With PBEsol, we obtain for HfGeO4 (space group #65) (at 10 GPa) a calculated band gap of 1.81 eV.
With SG4, we obtain for Nb8Ni3Ru (space group #12) a density of states within about 0.4 eV of the Fermi level of 0.979 states/eV per atom.
Calculations on CaScCu2Pb2 (space group P-3m1) with PET-OMat-S (machine-learned potential) (remark: without LO-TO splitting) yield a highest zone-center phonon of 199 cm⁻¹.
Calculations on HfRuTe (space group #216) with PBEsol yield a shear modulus (Hill average) of 65.34 GPa, a Young's modulus (Hill average) of 172.4 GPa, an elastic constant C11 of 251.7 GPa, an elastic constant C12 of 113.3 GPa, an elastic constant C44 of 62.87 GPa and a Poisson's ratio (Hill average) of 0.320.
With BEEF-vdW, we obtain for CdAlPSe (space group #160) a hole mass (harmonic mean over directions) of 0.309 m_e.
Calculations on ordered Mg0.5Cd0.5HfO3 (space group #38) with PBEsol yield a volume of 11.6 Å³ per atom.
Calculations on In3S2 (space group #166) with rev-vdW-DF2 yield a density of states within about 0.2 eV of the Fermi level of 0.206 states/eV per atom.
With EAM (force field), we obtain for TiCoAl (space group #107) (-1.5% uniaxial strain along [001]) (remark: doubtful: it relaxed to a cell whose proportions differ from the given one's by over 8%) an energy relative to the unstrained cell of 0.481 meV/atom and a uniaxial stress, positive in tension of -0.686 GPa.